| compound | symmetry | case | method | remark | result |
|---|---|---|---|---|---|
| ordered PtSe0.25S0.75 | #115 | - | r²SCAN | - | largest shear thickness coupling k2 0.2 %; largest clamped film e31f 0.11 C/m²; largest harvesting figure 0.11 GPa |
| NbP2S6 | #1 | evaluated at temperature T = 600 K | r2SCAN+rVV10 | - | median speed (heat carriers along the worst direction) 1.6 km/s; median lifetime (heat carriers along the worst direction) 12 ps |
| Ti2AlC | R3m | - | r²SCAN | - | rms displacement along one axis at 0 K (Ti) 0.037 Å; rms displacement along one axis at 0 K (Al) 0.056 Å; rms displacement along one axis at 0 K (C) 0.051 Å |
| NiMnTeO6 | #102 | - | r2SCAN+U | - | net magnetic moment 0.56 μB/atom |
| YAgSe2 | #113 | - | r²SCAN | without LO-TO splitting | highest zone-center phonon frequency 197 cm-1 |
| PdAuBi2 | #164 | - | r²SCAN | - | root mean square Fermi speed 0.97 ×10⁶ m/s; coupling weighted logarithmic mean phonon energy 7.0 meV; coupling weighted root mean square phonon energy 8.5 meV; lambda times mean square phonon energy 40 meV²; phonon energy below which half of lambda lies 7.2 meV; highest phonon energy 21 meV |
| Ir3Cu | #166 | - | r²SCAN | - | electron phonon coupling lambda 0.31; three lowest branches share of lambda 31 %; superconducting temperature 0.00 K; superconducting temperature anisotropic 0.00 K; Sommerfeld coefficient with phonon enhancement 8.3 mJ/(K² mol of formula units); states of both spins at Fermi level 0.67 per eV per atom |
| Ba2VO4 | #14 | - | r2SCAN+U and HSE06 | - | static dielectric constant 17.8 |